amorphous SiO<sub>2</sub> film surface with an areal OH density of 4.1/nm², reaction [CH3O3S]* + HfCp(NMe2)3 → NMe2* + [CH3O3S]Hf(C5H5)(NMe2)2 (HfCp(NMe2)3 = (cyclopentadienyl)tris(dimethylamido)hafnium) at a full inhibitor layer of methanesulfonic acid (bound by MeSO3H + OH* → CH3SO3* + H2O; 3.4 per nm²), slab cell with a surface area of 1.45 nm² by r²SCAN+rVV10 (remark: an unconfirmed saddle; one patch of a glass that a learned potential made; the slab has a lower form) → q<sub>Bader</sub> of the reacting Si atom at the transition state 3.33 e, q<sub>Bader</sub> of the reacting O atom at the transition state -1.54 e, q<sub>Bader</sub> of the reacting Hf atom at the transition state 2.42 e, q<sub>Bader</sub> of the reacting N atom at the transition state -1.20 e